At the r2SCAN+rVV10 level, SnSiS2Te2 [P2_1, #4] shows an energy of mixing from SiSTe and SnSTe in the P21/c structure of 0.024 meV/atom.